{"formula": "Li and Hf co-doped wurtzite GaN (4.17% and 8.33% of cation sites, respectively)", "case": "fully relaxed, single Ga₄₂Hf₄Li₂N₄₈ SQS, single domain", "xc": "GGA-PBEsol", "remark": "not checked against measurements", "piezoelectric constant e33 [C/m²]": 0.98, "piezoelectric constant e31 [C/m²]": -0.44, "piezoelectric constant e15 [C/m²]": -0.28, "piezoelectric constant e31,f of a clamped film [C/m²]": -0.75}
{"formula": "IGZO", "sg": "R3m, No. 160", "case": "Sn incorporated on the Zn sublattice, ordered host, defect in charge state +2", "xc": "HSE", "remark": "its small supercell probably lowers the symmetry", "distance from Sn to O (the 3 nearest O) [Å]": 1.97, "stretching force constant between Sn and O (the 3 nearest O) [eV/Å²]": 15.3, "distance from Sn to O (the 4th nearest O) [Å]": 1.99, "stretching force constant between Sn and O (the 4th nearest O) [eV/Å²]": 13.0, "distance from Sn to O (the 5th nearest O) [Å]": 2.28, "stretching force constant between Sn and O (the 5th nearest O) [eV/Å²]": 0.6}
{"formula": "anatase TiO2", "sg": "I41/amd", "case": "Al on Ti's site, charge +1, spin 1, about Cs symmetry, nucleus: Ti with 6 O at 1.85 to 2.10 Å, 2.1 Å from the atom with the most spin", "xc": "HSE", "remark": "a lower, rearranged state exists", "net p spin on the atom (in its PAW sphere) [electrons]": -0.003, "net d spin on the atom (in its PAW sphere) [electrons]": -0.022}
{"formula": "a Si dangling bond (backed by three O) with P in place of the Si near the interface of nitrided SiO2 on Si(001)", "case": "5.9 Å into the amorphous SiO2 from interface 1", "xc": "HISS", "remark": "one site in one model; shallow levels aren't counted", "stable charge across the gap of Si [e]": 0.00}